First-principles data

Ba4LuSbO8 (Cmmm) by r2SCAN meta-GGA -> me* 0.57 m0
NbRhPt14 (P4/mmm) by r2SCAN meta-GGA -> ħω_p 4.97 eV, Fermi velocity vF (rms) 3.35 ×10⁵ m/s, λ × ρ0 7.39 ×10⁻¹⁶ Ω m², lowest plasma frequency ωp 4.42 eV, largest intraband plasma frequency 5.22 eV, product of resistivity and electron mean free path along the most favourable axis 6.91 ×10⁻¹⁶ Ω m²